compound & case & theory & remark & energy of the saddle point relative to the starting site, without zero-point energy [eV] \\
\hline
P in-diffusion at the Si/Ti-terminated C54-TiSi$_{2}$(131) surface & axes a < b < c, 1.4 P atoms/nm², from its most stable site up to 2.15 Å deep to that 2.15 to 4.3 Å deep & r2SCAN+rVV10 on rescaled rev-vdW-DF2 geometries & not checked against measurements; a host atom moved far off its site; metastable, as a structure with a displaced host atom lies over 1 eV lower; the saddle leads to a state with a displaced host atom; not the effective barrier, as the route passes a lower minimum that would trap the atom & 0.24 \\